{"formula": "wurtzite AlN", "sg": "P63mc", "case": "Fe on Al's site, charge -1, spin 2, about Cs symmetry, nucleus: Al with 4 N at 1.84 to 1.91 Å, 3.11 Å from the atom with the most spin, mean of 2 alike", "xc": "PBEsol on HSE06 geometries", "remark": "not a gapped ground state in this method", "aluminum-27 nuclear quadrupole coupling eQV_zz/h [MHz]": -4.23, "spin-up minus spin-down electron count in the atom's Voronoi cell [electrons]": 0.013}